Simulation summary

ordered Mo₀.₂₅W₀.₇₅S₀.₅Se₁.₅, nanosheet, strained -1% along both in-plane axes
functional: PW91
remark: doubtful
E_vac − E_VBM: 5.44 eV

Sb₂SeTe₂, nanosheet, ε = +1% along the shortest lattice translation, zero transverse strain
functional: PBE+D3(BJ)+SOC
remark: doubtful
E_vac − E_VBM: 5.38 eV

ordered InTe₀.₅Se₀.₃₇₅S₀.₁₂₅, nanosheet
functional: PBE0@PBE
remark: doubtful
E_vac − E_VBM: 6.00 eV

Bi₅SbSeTe₈, nanosheet, uniaxial strain ε_xx = +1.5%, x ∥ shortest lattice vector
functional: DFT (r2SCAN)
E_vac − E_VBM: 5.45 eV